First-principles data

With r2SCAN molecular dynamics, we obtain for one impact of a neutral 50 eV Ar atom on α-quartz SiO₂(0001) (9.7 geminal silanols per nm²) with 6.3 OH per nm² replaced by F (incident along the normal, aimed at a point 0.1 Å from the highest Si atom, on a line that passes 1.10 Å from F 0.1 Å above the top and 1.50 Å from O 0.4 Å below the top, slab at 0 K) (remark: one trajectory, not a mean) a final kinetic energy of the remaining atoms after 312 fs of 10.55 eV, a rise in the system's potential energy when the run ends at 312 fs of 19.97 eV and a time-integrated power lost through damping to the surrounding solid at the end of the 312 fs trajectory of 18.84 eV.